Calculated properties

orthorhombic AgGa (No. 59); r2SCAN meta-GGA; average Bader volume of Ag: 17.8 Å^3; average Bader volume of Ga: 16.1 Å^3